First-principles data

PBEsol gives a neutral Mg vacancy defect (VMg) in trigonal calcium magnesium germanide (CaMgGe) (space group P31m) (27-atom host supercell) a calculated electronic gap between occupied and empty levels of 0.000 eV.
r2SCAN predicts that trigonal Si$_{35}$C$_{33}$O$_{2}$ (space group P3) (dopants far apart) (remark: doubtful) has a calculated electronic gap between occupied and empty levels of 0.000 eV.
HSE06 predicts that Ti at the Bi position (TiBi) in rhombohedral cesium lithium bismuth bromide (CsLi$_{2}$BiBr$_{6}$) (space group R$\bar{3}$) (1 out of 4) has a calculated electronic gap between occupied and empty levels of 2.791 eV, a net spin magnetisation per cell of 1 Bohr magnetons and a maximum atom-resolved spin moment of 0.909 Bohr magnetons.
PBEsol predicts that Bi at the Ge position (BiGe) in chalcopyrite CdGeAs$_{2}$ (space group I$\bar{4}$2d) (1 out of 10) has a calculated electronic gap between occupied and empty levels of 0.000 eV.
PBEsol gives Ru at the Rh position (RuRh) in rhombohedral bismuth rhodium fluoride (BiRhF$_{6}$) (space group R$\bar{3}$) (1 out of 4) a calculated electronic gap between occupied and empty levels of 0.000 eV.
HSE06 predicts that vanadium at the Cu position in cubic CuBC$_{4}$N$_{4}$ (space group P$\bar{4}$3m) (1 out of 4) (remark: doubtful: the cell's symmetry or starting geometry may have kept it from a lower structure) has a calculated electronic gap between occupied and empty levels of 0.513 eV.
r2SCAN+D3(BJ) predicts that S at the As position (SAs) in orthorhombic ordered In$_{0.75}$Al$_{0.25}$As$_{0.25}$Sb$_{0.75}$ (space group Amm2) (1 out of 4) has a calculated electronic gap between occupied and empty levels of 0.000 eV.
DD-PBE0 predicts that Si at the O position (SiO) in rocksalt CaO (space group Fm$\bar{3}$m) (1 out of 16) has a calculated electronic gap between occupied and empty levels of 0.000 eV, a net spin magnetisation per cell of 2 Bohr magnetons and a maximum atom-resolved spin moment of 0.539 Bohr magnetons.